{"formula": "gaseous Ti(C5Me5)H3⁻", "case": "doublet, anion of: trihydrido(pentamethylcyclopentadienyl)titanium", "xc": "ωB97X-D3(BJ)", "Hirshfeld ρs per terminal H at the central Ti": 0.01}